First-principles data

Compound; Space group; Method; Result
monoclinic Ag9Hf; C2/m; DFT (r2SCAN); "average QTAIM charge of Hf 1.65 e; average QTAIM charge of Ag -0.18 e"
monoclinic PaKGeO5; C2/c; DFT (r2SCAN); "average QTAIM charge of K 0.86 e; average QTAIM charge of Pa 3.04 e; average QTAIM charge of Ge 2.47 e; average QTAIM charge of O -1.27 e"
Nd3Co4Sn13; Pm-3n; DFT (r2SCAN); "average QTAIM charge of Nd 1.45 e; average QTAIM charge of Co -0.55 e; average QTAIM charge of Sn -0.16 e"
monoclinic ordered Cs0.5K1.5CdPb; Pm; DFT (r2SCAN); "average QTAIM charge of Cs 0.63 e; average QTAIM charge of K 0.73 e; average QTAIM charge of Cd -0.27 e; average QTAIM charge of Pb -1.14 e"
orthorhombic PtW3Ta4; Pmmm; DFT (r2SCAN); "average QTAIM charge of Ta 0.92 e; average QTAIM charge of W -0.68 e; average QTAIM charge of Pt -1.65 e"
Cr3AlB4; Pmmm; DFT (r2SCAN); "average QTAIM charge of Cr 0.64 e; average QTAIM charge of Al 1.63 e; average QTAIM charge of B -0.88 e"
monoclinic Mg3Rb2Br8; C2/m; r2SCAN+rVV10; "average QTAIM charge of Rb 0.86 e; average QTAIM charge of Mg 1.72 e; average QTAIM charge of Br -0.86 e"
orthorhombic Cr3YBa2O7; Pmmm; r2SCAN+U; "average QTAIM charge of Ba 1.52 e; average QTAIM charge of Y 2.20 e; average QTAIM charge of Cr 1.49 e; average QTAIM charge of O -1.39 e"
C7H9N3O2; P-1; r2SCAN+rVV10; "average QTAIM charge of C 0.46 e; average QTAIM charge of H 0.26 e; average QTAIM charge of O -1.26 e; average QTAIM charge of N -1.00 e"
tetragonal Pd3NiY2Ge4; P-4m2; DFT (r2SCAN); "average QTAIM charge of Y 1.78 e; average QTAIM charge of Ni -0.29 e; average QTAIM charge of Pd -0.92 e; average QTAIM charge of Ge -0.13 e"
orthorhombic Pd5MgCa12; Immm; DFT (r2SCAN); "average QTAIM charge of Ca 1.16 e; average QTAIM charge of Mg -2.90 e; average QTAIM charge of Pd -2.20 e"
LaCoIn4; Pmma; DFT (r2SCAN); "average QTAIM charge of La 1.34 e; average QTAIM charge of Co -0.56 e; average QTAIM charge of In -0.20 e"